DFT results

formula  symmetry  method  interchain binding energy [meV/Å]  interchain binding energy without dispersion correction [meV/Å]
Fe1 I4 Sc4  Ibam  r²SCAN+rVV10  191  30